According to LAK on r2SCAN geometries, an O atom (bonded to 4 Zn; 3.84 Å from the defect) at an O vacancy with one H 2.1 Å away (charge -1; as H on metal; the missing O was bonded to 1 Ga and 2 Zn; the metals nearest to the vacant site are Ga at 1.5 Å, Zn at 1.6 Å, Zn at 1.9 Å, Ga at 3.3 Å and Zn at 3.4 Å) in amorphous multicomponent oxide with In, Ga and Zn cations in a mole ratio of 1:1:4 (remark: such values missed their lab check; a learned potential made the glass; it may ionize in a larger cell; metals trap two of the electrons, and in HSE06 such forms are almost never as stable as charge +1) has an electric quadrupole coupling constant C_Q of the O-17 nucleus of -1.22 MHz.
According to DFT (r2SCAN), H interstitial in amorphous In-Ga-Mg-O (In:Ga:Mg = 1:1:1) (average of O sites with first-shell composition Ga1Mg3) (remark: a learned potential made the glass; not checked against measurements) has an energy relative to the average O site, charge +1 of -0.10 eV.
According to HSE06 ΔSCF on r2SCAN geometries, the Be_B–O_N center in B1 N1 [F-43m] (charge 0, atom: N with 3 B at 1.52 to 1.54 Å and 1 Be at 1.63 Å, 1.6 Å from the defect) (remark: such values missed their lab check) has a N 1s binding energy shift with respect to the pristine bulk of -0.95 eV.
At the r2SCAN+rVV10//rev-vdW-DF2 level, SiHI₂ on I-covered, Si-terminated TiSi₂(111) (C54 phase, I coverage 5.9 nm⁻²) (periodic surface cell of 1.36 square nanometres) (remark: the same calculation in rev-vdW-DF2 missed its lab check on clean surfaces; the surface itself rearranges; the layer rearranges into a higher form than its reference, and a lower one may exist; the layer has a lower arrangement that the search missed) shows a formation energy E_f with respect to gaseous HI, SiH₄ and H₂ of -1.54 eV and an adsorption energy difference from the bare surface (positive if weaker) of 0.91 eV.
At the HISS level, extra H atom at an interstitial site near the amorphous ZrO₂/amorphous Al₂O₃ interface (distance to interface 2 = 5.8 Å, in a-ZrO₂, CN(O) = 1 at q = +1, CN(Zr) = 2 at q = -1, E_F - E_VBM(a-ZrO₂) = 0, μ referenced to H₂ molecules) (remark: one site in one model; the H stays a proton, with its electrons on the stack's own atoms; not checked against measurements) shows a defect formation energy E_f for q = 0 of 1.51 eV.
According to ωB97X-D3(BJ), the entrance-channel complex of the gas-phase TaI₅ + PH₃ → Ta(PH₂)I₄ + HI protolysis (2S+1 = 1) has a H-I internuclear distance for the bond formed in going from reactants to products of 3.26 Å and a Mayer bond index of the H-I bond that the reaction creates of 0.00.
At the G0W0@ωB97X-D3(BJ)//ωB97X-D3(BJ) level, gaseous OsO2 (name: osmium dioxide) (remark: not checked against measurements) shows an IE of occupied level 13, numbered from the top with degenerate levels merged of 15.7 eV, an IE of occupied level 14, numbered from the top with degenerate levels merged of 16.3 eV, an IE of occupied level 15, numbered from the top with degenerate levels merged of 29.1 eV and an IE of occupied level 16, numbered from the top with degenerate levels merged of 30.3 eV.
According to HSE06-D3(BJ)//r2SCAN+rVV10, the ligand transfer F* + Ga(CH3)3 → CH3* + GaF(CH3)2, which hands CH3 to a top Zn atom (originally bonded to 4 F and 1 O) on fluorinated w-ZnO(10-10) (11.9 F/nm²) (in-plane supercell area: 1.34 nm2) (remark: not checked against measurements; the surface is metastable, as it has a lower form) has an energy of the deepest well located, relative to the separated reactants of -1.36 eV and a reaction energy from the deepest bound state found to the separated products of 1.62 eV.
At the HSE06 on r2SCAN geometries level, a Zn atom (bonded to 4 O; 3.79 Å from the defect) at an O vacancy (charge +2; the missing O was bonded to 1 In and 3 Zn; nearest metals Zn at 2.0 Å, Zn at 2.1 Å, Zn at 2.5 Å, In at 2.8 Å and In at 2.9 Å) in amorphous In-Zn oxide (In:Zn = 1:2) (remark: such values missed their lab check; a learned potential made the glass; includes a lasting rearrangement of the glass) shows a C_Q (e²qQ/h) of ⁶⁷Zn of -19.0 MHz.
At the LAK on r2SCAN geometries level, a Ga atom (bonded to 4 O; 2.93 Å from the defect) at an O vacancy holding one H (charge -1; as H on metal; the missing O was bonded to 1 In, 1 Ga and 1 Zn; nearest metals Zn at 1.7 Å, In at 1.9 Å, Ga at 2.3 Å, Ga at 2.6 Å and Ga at 3.1 Å) in am-InGaZnO₄ (remark: such values missed their lab check; a learned potential made the glass; it may ionize in a larger cell; metals trap two of the electrons, and in HSE06 such forms are almost never as stable as charge +1) shows a nuclear quadrupole coupling constant C_Q of ⁷¹Ga of -21.2 MHz.
At the ωB97M-V/SMD//B3LYP-D4 level, the third transition state in the aqueous oxidation of the Si-Ge bond of SiF3-Ge(GeH3)3 (a cluster model of SiGe) by peracetic acid (3 further explicit waters, etchant at 1 mol/L, multistep oxidation; at this point: Ge-O forms, Si-Ge breaks and O-O breaks) shows a WBI(Si–Ge_leaving) of 0.67, an IAO net charge q(Si) of the central atom of 1.71 e and a charge of the departing Ge atom in the intrinsic atomic orbital basis of -0.20 e.
According to DFT (r2SCAN), an O atom (bonded to 2 In and 1 Ga; 3.79 Å from the defect) at an O vacancy holding one H (charge -1; as H on metal; the missing O was bonded to 2 In, 1 Ga and 1 Zn; nearest metals Ga at 1.9 Å, Zn at 2.1 Å, In at 2.2 Å, In at 2.4 Å and In at 3.6 Å) in amorphous In-Ga-Zn oxide (In:Ga:Zn = 3:2:1) (remark: not checked against measurements; a learned potential made the glass; it may ionize in a larger cell; metals trap two of the electrons, and in HSE06 such forms are almost never as stable as charge +1; without the cell's charged background, about 0.2 eV higher per unit of positive charge; with the core hole its sign may differ) has an initial-state ΔBE(O 1s) vs. the O mean in the defect-free film of -0.08 eV and a change in the atom's initial-state O 1s binding energy on introducing the defect of -0.04 eV.
At the r2SCAN+rVV10 level, S2 W1 [P6₃/mmc] (2H, (0001)[1-100] shear, all other stress components relaxed) shows a minimum phonon frequency over q-points commensurate with a small supercell at a shear strain of 5.2% (excluding acoustic modes at Γ, imaginary given as negative) of 0.54 THz.
According to HSE06 on r2SCAN geometries, a Ga atom (bonded to 5 O; 3.68 Å from the defect) at interstitial H (charge -1; as H on metal; nearest metals Ga at 1.5 Å, Ga at 2.6 Å, Ga at 2.6 Å, Ga at 2.7 Å and Ga at 3.4 Å) in amorphous Ga2O3 (remark: such values missed their lab check; a learned potential made the glass; usually not the lowest form at this charge) has a nuclear quadrupole coupling constant C_Q of ⁷¹Ga of -12.9 MHz.
At the r2SCAN+rVV10 level, the layered Ruddlesden-Popper perovskite Ba₄Ti₃O₁₀ ((001) film, biaxial ε = -2%, Fmm2 structure, a and b (a ≤ b) along the ideal RP cell) (remark: not checked against measurements; functionals disagree on whether it's polar; the soft mode is very sensitive to the pseudopotentials; the cell is polar, so this may be a frozen ferroelectric's response) shows a polarization estimated from nominal ionic charges of 3.7 μC cm⁻².
According to DFT-PBEsol, nickel at the coherent heterophase boundary joining the (111) plane of rhodium to the (0001) plane of ruthenium (Γ = 1/0.75 atoms/nm², 1:1 interface supercell, twisted by 0°, Ru lattice strained -0.6% and -0.6%) (remark: the same calculation in r2SCAN missed its lab check; an idealized interface, with no sites tried inside the Ru; the conductor would break within itself first) has a ΔW_sep per solute atom (Rice-Wang), solute on the Ru fracture surface, negative for embrittlement of 0.55 eV.
At the RPBE//r2SCAN+rVV10 level, the removal of one surface atom as CoO(g) on CoSi₂(111) with an Si-Co-Si surface trilayer, originally bare, with an adsorbed O density of 12.8 atoms nm⁻² (in-plane supercell area: 1.10 nm2) (remark: not checked against measurements; a rebuilt layer, which a real surface needn't reach; an upper bound) shows an energy of removal at the most favourable site found, using surface ligands where any are needed of 8.18 eV.
According to HSE06 on r2SCAN geometries, cubic SrTiO₃ (Pm-3m) doped with Ce on 12.5% of the Ti sites (2.1×10²¹ cm⁻³) (neutral dopants arranged periodically, fixed undoped r2SCAN cell, without spin-orbit interaction) (remark: not checked against measurements; forms that distort the whole host were lower) has a change in VBM energy due to doping, with the host atom cores as reference of -0.102 eV, a spectral weight retained by the valence band edge of 98 %, a fraction of the valence band edge state on cerium of 0.0 %, a conduction-band shift ΔE_c relative to the undoped crystal, aligned at the host cores of 0.088 eV, a spectral weight retained by the conduction band edge of 67 % and an atom-projected weight of Ce at the conduction band edge E_C of 0.3 %.
According to DFT (r2SCAN), an extra Ni atom in amorphous Al3O3N (charge 0, mean over cells' lowest sites) (remark: this method missed its lab check; a learned potential made the glass) has a nearest-neighbour distance from Ni of 1.88 Å.
According to PBE0-D3(BJ)//ωB97X-D3(BJ), the reactant complex of the gas-phase oxidative addition Cu(acac) + SiH2Cl2 → CuH(SiHCl2)(acac) (singlet; acac: acetylacetonate) (remark: not checked against measurements) has a relative enthalpy ΔH at 298 K (isolated reactants taken as zero) of -71.1 kJ mol⁻¹.
According to TASK, Zr on Si's site near the interface of Hf0.5Zr0.5O2/SiO2 on Si(001) (0.8 Å into amorphous SiO₂ from interface 3 (second SiO₂/Hf₀.₅Zr₀.₅O₂ interface), site bonded to 4 O) (remark: one site in one model; shallow levels aren't counted) has a charge state stable for all Fermi levels in the Si band gap of 0.00 e.
According to ωB97M-V//ωB97X-D3(BJ), the gas-phase dissociation ScCp2H⁺ (rearranged) → ScCp2⁺ + H (remark: not checked against measurements) has an energy change on dissociation at 0 K of 1.04 eV.
According to rev-vdW-DF2, SiClI adsorbed on Si-terminated Mo5Si3(110) (remark: this method missed its lab check) has a formation energy referenced to gas-phase HCl, SiH₄, HI and H₂ of -2.82 eV.
At the optB88-vdW on rev-vdW-DF2 geometries level, an ordered monolayer of the phosphonic acid C4H11O3P (R-PO(OH)2 → RPO3H* + ½ H2, R = butyl) on pristine Ti(0001) (Γ = 4.49 molecules nm⁻², 1/cell) (remark: not checked against measurements; r2SCAN+rVV10's magnetism here may be an artefact; noisy by about 0.05 eV) shows a bare-substrate work function of 4.58 eV.
According to HSE06-D3(BJ)//r2SCAN+rVV10 with a ωB97M-V cluster correction, the etch step (*N)2(*NH)ZrF + HF(g) + H2O(g) → (*N)2ZrF2···*NH2 + H2O(g) (HF adding across the Zr-N back bond (to *NH), with H2O as the proton's relay; Zr in place of the reacting Si atom; the site also has a dative bond to *NH) on β-Si₃N₄(0001) with NH₂ and NH coverages of 6.0 and 6.0 nm⁻² (lateral cell size: 1.50 nm²) (remark: r2SCAN+rVV10 missed its lab check on barriers) has a ΔE_TS vs. isolated reactants of -0.72 eV and a reverse barrier from the adsorbed products of 1.32 eV.
At the r2SCAN+rVV10 level, the reaction Si-N + HBr → Si-Br + H-N of one molecule with one Si-N bond in Si₄₀O₄₀N₁₈C₁₀H₁₄ model of amorphous SiOCN with 11 at.% hydrogen (at one 1.69 Å bond picked for a low transition state, with the attacked Si bonded to 2 O and 2 N, and the leaving N to 1 H and 2 Si at angles of 117° and 135° to the bond, in the product) (remark: the glass is a bond-switching model; the attacked bond doesn't fully break) shows a Bader charge on the attacked Si atom of 3.09 e, a leaving N Bader charge of -1.64 e, a net atomic charge of the molecule's Br from Bader analysis of -0.70 e and a Bader charge q(H) of the transferred atom of 0.42 e.
At the r2SCAN+rVV10 level, the reaction B-O + CH3OH → B-OCH3 + H-O of one molecule with one B-O bond in borophosphosilicate glass with three B and two P to 14 Si (modelled as Si28B6P4O75) (at one 1.35 Å bond picked as typical, with the attacked B bonded to 3 O, and the leaving O to 1 B and 1 Si at an angle of 149° to the bond, in the product) (remark: the glass is a bond-switching model; the attacked bond doesn't fully break) shows a Bader charge on the attacked B atom of 2.45 e, a leaving O Bader charge of -1.53 e, a net atomic charge of the molecule's O from Bader analysis of -1.38 e and a Bader charge q(H) of the transferred atom of 0.72 e.
At the HSE06 on r2SCAN geometries level, a Zn atom (bonded to 4 O; 3.44 Å from the defect) at an O vacancy holding one H (charge -1; as H on metal; the missing O was bonded to 3 In; nearest metals In at 2.1 Å, In at 2.2 Å, In at 2.3 Å, Zn at 3.1 Å and Zn at 3.2 Å) in amorphous In-Zn-O with In:Zn = 1:1 (remark: such values missed their lab check; a learned potential made the glass; it may ionize in a larger cell; metals trap two of the electrons, and in HSE06 such forms are almost never as stable as charge +1) shows a C_Q (e²qQ/h) of ⁶⁷Zn of 35.8 MHz.
According to harmonic transition-state theory on optB88-vdW//rev-vdW-DF2, the reaction IrCp(CO)2* → IrCp(CO)* + CO* on Ir(211) (remark: the same calculation in rev-vdW-DF2 missed its lab check on barriers; an adsorbate's ring lies on the surface, and has nearly left its metal; it probably has a faster way to split) has a log10 of the reverse reaction rate per site in s⁻¹ at unit coverages and 300 °C of 6.5.
According to HSE06 on r2SCAN+rVV10 geometries, wurtzite ZnO doped with Ge (4.17% of cation sites), charge-compensated by cation vacancies (4.17% of cation sites) (cell relaxed to zero stress, single Zn₄₄Ge₂O₄₈ SQS, all units switched together via the layered hexagonal phase) (remark: not checked against measurements) has a polarization switching barrier of 102.5 meV per formula unit.
At the PBEsol + Kubo-Greenwood level, randomly placed Si vacancies in Co2Si [Pnma] (3.1 per 100 lattice sites, or 9% of the Si sites, begun with parallel moments, atoms at rest, averaged over directions, two spin channels in parallel) (remark: may be somewhat high, as the method gives the perfect crystal a resistivity too; spin mixing could raise it; unreliable and perhaps mostly an artifact, as the method gives even the perfect crystal a sizable resistivity; the host has few or slow carriers, so it may be off severalfold; any ferromagnetism of this host is weak, and may not be real) shows an electrical resistivity in the T → 0 limit of 90.0 μΩ-cm and a residual resistivity per unit defect concentration of 29 μΩ cm per % of sites.
According to ωB97M-V/C-PCM//B3LYP-D4 with no outer waters and a literature proton hydration energy, the aqueous equilibrium [Mn(C4H4O6)(H2O)3] ⇌ [Mn(C4H3O6)(H2O)3]⁻ + H⁺ (ligand, in any protonation state: L-tartrate) (remark: the same calculation in ωB97M-V/SMD missed its lab check) has an ionisation constant pKa at 25 °C of 13.0.